Calculated properties

r2SCAN with HSE06 band edges run on alpha-cristobalite GeO2 in P41212, interstitial Ge (remark: further charges may be stable) finished: transition level above valence band (+4/+2) = 0.62 eV, transition level below conduction band (+4/+2) = 4.83 eV, transition level above valence band (+2/0) = 3.92 eV, transition level below conduction band (+2/0) = 1.53 eV
r2SCAN run on (110)-oriented SrAgZn surface in Imm2, outermost layer half a layer of Sr, subsurface Ag finished: work function = 2.7 eV
r2SCAN+rVV10 run on (0001)-oriented Bi₄SnTe₇ surface in P3̄m1, outermost layer Te, subsurface Bi, Te and Sn, from the bulk band edges finished: electron affinity = 4.4 eV
r2SCAN run on Gd₁.₅Lu₀.₅O₃ in Ia3̄, substitutionally disordered alloy finished: formation energy = -3.7 eV per atom
r2SCAN run on (210)-oriented Hf₄BN₃ surface in Pm3̄m, outermost layer Hf₂BN, subsurface Hf₂N₂ finished: work function = 3.2 eV
r2SCAN+U+rVV10 run on MnV₂Cl₆ in C2/m finished: energy above hull = 1 meV/atom, density = 3.10 g/cm³
HSE06 run on TlF in Pbcm, (001) surface, ending in TlF over TlF, from the bulk band edges finished: electron affinity = 2.6 eV
r2SCAN with HSE06 band edges run on B6As in R-3m, S on As's site finished: transition level above valence band (+1/0) = 1.96 eV, transition level below conduction band (+1/0) = 1.45 eV, transition level above valence band (0/-1) = 3.04 eV, transition level below conduction band (0/-1) = 0.36 eV
HSE06 run on (111)-oriented BaSrAuAs surface in F4̄3m, outermost layer half a layer of Au, subsurface Ba, from the bulk band edges finished: electron affinity = 2.1 eV
HSE06 run on (011̄1)-oriented Ba₃SrTa₂O₉ surface in P3̄m1, outermost layer BaO, subsurface Ba, from the bulk band edges finished: ionization potential = 4.5 eV
r2SCAN run on (101)-oriented YNi₂Si₂ surface in I4/mmm, outermost layer half a layer of Y, subsurface Ni finished: tensile surface stress averaged over directions = 0.8 N/m
r2SCAN+U run on Ta₂V₀.₂₅Cr₀.₇₅O₆ in P4₂/mnm, substitutionally disordered alloy finished: mixing energy = -4.5 meV/atom, interaction parameter = -0.214 eV per shared site, density = 8.09 g/cm³, volume above Vegard's law = -0.1 %